Simulation summary

glassy Ga2O3, reaction Ga-O + NH3 → Ga-NH2 + H-O of one molecule with one Ga-O bond, at the transition state for one representative 1.84 Å Ga–O bond, attacked Ga coordinated by 4 O, leaving O by 3 Ga at 114° and 114° to that bond by r2SCAN+rVV10 (remark: a learned potential made the glass; other bonds change too; the attacked bond doesn't fully break) -> attacked-Ga Bader charge 1.94 e, partial charge (Bader) on the leaving O -1.31 e, Bader charge of the nitrogen from the molecule -1.34 e, atoms-in-molecules (AIM) net charge of the transferred hydrogen 0.60 e